DFT results

| Crystal | Symmetry | Case | Method | Surface energy [J/m²] |
|---|---|---|---|---|
| Ca$_3$STe$_2$ (11-20) | P-3m1, no. 164 | slab thickness = 6.4 Å | PBEsol | 0.8 |